Calculated properties

r²SCAN run on SrZn2Al4 [Cmmm, no. 65] finished: unscreened free-electron (Drude) plasma energy = 6.26 eV, lowest principal unscreened plasma frequency = 4.05 eV, lowest plasmon excitation energy = 13.03 eV, negative of the ratio of the real to the imaginary part of the permittivity at 633 nm = 0.52, solar absorptance of an opaque sample = 28 %, luminous transmittance of a 10 nm thick film = 14 %
r²SCAN run on ZrTa2Ru [Immm, no. 71] finished: unscreened free-electron (Drude) plasma energy = 5.40 eV, lowest principal unscreened plasma frequency = 4.06 eV, lowest plasmon excitation energy = 20.56 eV, solar absorptance of an opaque sample = 39 %, luminous transmittance of a 10 nm thick film = 14 %, hyperbolic window width = 0.00 eV
r²SCAN run on SrAgAl3 [I4mm] finished: unscreened free-electron (Drude) plasma energy = 5.46 eV, lowest principal unscreened plasma frequency = 5.27 eV, lowest plasmon excitation energy = 12.31 eV, negative of the ratio of the real to the imaginary part of the permittivity at 633 nm = 0.28, solar absorptance of an opaque sample = 39 %, luminous transmittance of a 10 nm thick film = 26 %
r²SCAN run on Hf3Pd2CuAl3 [P-62m, no. 189] finished: unscreened free-electron (Drude) plasma energy = 2.96 eV, lowest principal unscreened plasma frequency = 1.99 eV, lowest plasmon excitation energy = 15.98 eV, solar absorptance of an opaque sample = 41 %, luminous transmittance of a 10 nm thick film = 19 %, hyperbolic window width = 0.00 eV
r²SCAN run on Zr4Ru3Cu [Pmmm, no. 47] finished: unscreened free-electron (Drude) plasma energy = 4.41 eV, lowest principal unscreened plasma frequency = 3.62 eV, lowest plasmon excitation energy = 12.75 eV, negative of the ratio of the real to the imaginary part of the permittivity at 633 nm = 0.11, solar absorptance of an opaque sample = 43 %, luminous transmittance of a 10 nm thick film = 25 %
r²SCAN run on CaRuSn2 [Cmcm] finished: unscreened free-electron (Drude) plasma energy = 4.15 eV, lowest principal unscreened plasma frequency = 2.78 eV, lowest plasmon excitation energy = 15.09 eV, solar absorptance of an opaque sample = 47 %, luminous transmittance of a 10 nm thick film = 34 %, hyperbolic window width = 0.00 eV
r²SCAN run on WNi6Al [P4/mmm] finished: unscreened free-electron (Drude) plasma energy = 2.69 eV, lowest principal unscreened plasma frequency = 2.13 eV, lowest plasmon excitation energy = 18.29 eV, negative of the ratio of the real to the imaginary part of the permittivity at 633 nm = 0.24, solar absorptance of an opaque sample = 36 %, luminous transmittance of a 10 nm thick film = 14 %
r²SCAN run on Ba3Ga2SnSi [Imm2, no. 44] finished: unscreened free-electron (Drude) plasma energy = 2.10 eV, lowest principal unscreened plasma frequency = 0.72 eV, lowest plasmon excitation energy = 10.42 eV, interband transition threshold = 0.35 eV, solar absorptance of an opaque sample = 58 %, luminous transmittance of a 10 nm thick film = 29 %
r²SCAN run on La3Rh2PtIn3 [P-62m, no. 189] finished: unscreened free-electron (Drude) plasma energy = 3.27 eV, lowest principal unscreened plasma frequency = 2.50 eV, lowest plasmon excitation energy = 12.03 eV, solar absorptance of an opaque sample = 43 %, luminous transmittance of a 10 nm thick film = 23 %, hyperbolic window width = 0.00 eV
r²SCAN run on CaZn6Al [P4/mmm, no. 123] finished: unscreened free-electron (Drude) plasma energy = 6.96 eV, lowest principal unscreened plasma frequency = 5.87 eV, lowest plasmon excitation energy = 12.00 eV, negative of the ratio of the real to the imaginary part of the permittivity at 633 nm = 0.98, solar absorptance of an opaque sample = 23 %, luminous transmittance of a 10 nm thick film = 27 %
r²SCAN run on TiCu2Al3 [Cmmm, no. 65] finished: unscreened free-electron (Drude) plasma energy = 5.19 eV, lowest principal unscreened plasma frequency = 3.51 eV, lowest plasmon excitation energy = 16.90 eV, solar absorptance of an opaque sample = 43 %, luminous transmittance of a 10 nm thick film = 23 %, hyperbolic window width = 0.00 eV
r²SCAN run on MgPt [P4/mmm, no. 123] finished: unscreened free-electron (Drude) plasma energy = 7.30 eV, lowest principal unscreened plasma frequency = 6.83 eV, lowest plasmon excitation energy = 15.78 eV, negative of the ratio of the real to the imaginary part of the permittivity at 633 nm = 0.53, solar absorptance of an opaque sample = 31 %, luminous transmittance of a 10 nm thick film = 26 %
r²SCAN run on TaCo [Pnma, no. 62] finished: unscreened free-electron (Drude) plasma energy = 1.91 eV, lowest principal unscreened plasma frequency = 1.52 eV, lowest plasmon excitation energy = 19.41 eV, solar absorptance of an opaque sample = 43 %, luminous transmittance of a 10 nm thick film = 15 %, hyperbolic window width = 0.00 eV
r²SCAN run on Ni20Sn3B6 [Fm-3m, no. 225] finished: unscreened free-electron (Drude) plasma energy = 2.47 eV, negative of the ratio of the real to the imaginary part of the permittivity at 633 nm = 0.20, solar absorptance of an opaque sample = 42 %, luminous transmittance of a 10 nm thick film = 31 %, absorptive part ε2 of the interband dielectric function averaged from 800 to 2500 nm = 42
r²SCAN run on SnNb3Se6 [P6322, no. 182] finished: unscreened free-electron (Drude) plasma energy = 2.05 eV, lowest principal unscreened plasma frequency = 0.69 eV, lowest plasmon excitation energy = 19.64 eV, solar absorptance of an opaque sample = 64 %, luminous transmittance of a 10 nm thick film = 38 %, hyperbolic window width = 0.13 eV
r²SCAN run on ZrTiAs2 [P-6m2, no. 187] finished: unscreened free-electron (Drude) plasma energy = 2.49 eV, lowest principal unscreened plasma frequency = 1.90 eV, lowest plasmon excitation energy = 18.80 eV, negative of the ratio of the real to the imaginary part of the permittivity at 633 nm = 0.02, solar absorptance of an opaque sample = 47 %, luminous transmittance of a 10 nm thick film = 33 %
r²SCAN run on Mg5Pd3Ag [P63/mcm] finished: unscreened free-electron (Drude) plasma energy = 6.48 eV, lowest principal unscreened plasma frequency = 6.17 eV, lowest plasmon excitation energy = 7.59 eV, negative of the ratio of the real to the imaginary part of the permittivity at 633 nm = 2.2, solar absorptance of an opaque sample = 19 %, luminous transmittance of a 10 nm thick film = 47 %
r²SCAN run on HfTiMoRh [F-43m, no. 216] finished: unscreened free-electron (Drude) plasma energy = 5.09 eV, lowest plasmon excitation energy = 13.49 eV, solar absorptance of an opaque sample = 39 %, luminous transmittance of a 10 nm thick film = 17 %, absorptive part ε2 of the interband dielectric function averaged from 800 to 2500 nm = 36
r²SCAN run on CuAuZn5 [Imma, no. 74] finished: unscreened free-electron (Drude) plasma energy = 6.67 eV, lowest principal unscreened plasma frequency = 5.79 eV, lowest plasmon excitation energy = 12.42 eV, negative of the ratio of the real to the imaginary part of the permittivity at 633 nm = 0.37, solar absorptance of an opaque sample = 28 %, luminous transmittance of a 10 nm thick film = 14 %
r²SCAN run on CaAu4Zn6 [P-6m2, no. 187] finished: unscreened free-electron (Drude) plasma energy = 5.77 eV, lowest principal unscreened plasma frequency = 4.80 eV, lowest plasmon excitation energy = 10.98 eV, negative of the ratio of the real to the imaginary part of the permittivity at 633 nm = 1.4, solar absorptance of an opaque sample = 19 %, luminous transmittance of a 10 nm thick film = 25 %
r²SCAN run on Ru5GaGe4 [P4/mmm, no. 123] finished: unscreened free-electron (Drude) plasma energy = 6.04 eV, lowest principal unscreened plasma frequency = 5.28 eV, lowest plasmon excitation energy = 20.73 eV, solar absorptance of an opaque sample = 42 %, luminous transmittance of a 10 nm thick film = 27 %, hyperbolic window width = 0.00 eV
r²SCAN run on PtZnSn [Pnma, no. 62] finished: unscreened free-electron (Drude) plasma energy = 6.41 eV, lowest principal unscreened plasma frequency = 6.05 eV, lowest plasmon excitation energy = 14.53 eV, negative of the ratio of the real to the imaginary part of the permittivity at 633 nm = 1.7, solar absorptance of an opaque sample = 26 %, luminous transmittance of a 10 nm thick film = 44 %
r²SCAN run on YAu2Al3 [P6/mmm, no. 191] finished: unscreened free-electron (Drude) plasma energy = 5.51 eV, lowest principal unscreened plasma frequency = 5.15 eV, lowest plasmon excitation energy = 13.13 eV, negative of the ratio of the real to the imaginary part of the permittivity at 633 nm = 0.17, solar absorptance of an opaque sample = 36 %, luminous transmittance of a 10 nm thick film = 21 %
r²SCAN run on Hf2Pd3Cu3 [R32, no. 155] finished: unscreened free-electron (Drude) plasma energy = 3.77 eV, lowest principal unscreened plasma frequency = 3.59 eV, lowest plasmon excitation energy = 10.79 eV, solar absorptance of an opaque sample = 50 %, luminous transmittance of a 10 nm thick film = 18 %, hyperbolic window width = 0.00 eV